Computed values

Formula; Case; Method; Remark; Result
α-cristobalite SiO2(101) with 2.4 OSiMe3 and 2.4 OH per nm²; etch step (*O)Si(CH3)3 + HI(g) → (*O)SiI(CH3)2 + CH4(g) (HI replacing CH3), 1.63 nm² cell; transition-state theory on r²SCAN+rVV10; this method missed its lab check on barriers; "log10 of the rate of passing over the activation barrier in s⁻¹ per available site, gas reactant at 1 Torr, 25 °C -19.3; log10 of the rate of passing over the activation barrier in s⁻¹ per available site, gas reactant at 1 Torr, 250 °C -10.2; log10 of the rate of passing over the activation barrier in s⁻¹ per available site, gas reactant at 1 Torr, 600 °C -5.4; log10(k/s⁻¹) from the adsorbed state at 25 °C -12.0; log10(k/s⁻¹) from the adsorbed state at 250 °C -2.1"
otherwise hydrogen-covered silicon (001)-(2×1) surface with SB steps in the rebonded configuration; reaction H2Se(g) → SeH* + H* (dissociative adsorption) at two neighbouring rebonded atoms at a step's foot (bare Si and bare Si), cell cross-section 4.73 nm² parallel to the surface; transition-state theory on r²SCAN+rVV10; this method missed its lab check on barriers; "log10 of the gas-surface reaction rate in s⁻¹ per free site at a reactant gas pressure of 1 Torr and 400 °C 4.1; log10 of the gas-surface reaction rate in s⁻¹ per free site at a reactant gas pressure of 1 Torr and 600 °C 3.9; log10 of the gas-surface reaction rate in s⁻¹ per free site at a reactant gas pressure of 1 Torr and 800 °C 3.8; log10 of the gas-surface reaction rate in s⁻¹ per free site at a reactant gas pressure of 1 Torr and 1000 °C 3.7; log10(k/s⁻¹) from the adsorbed state at 400 °C 11.5; log10(k/s⁻¹) from the adsorbed state at 600 °C 11.6"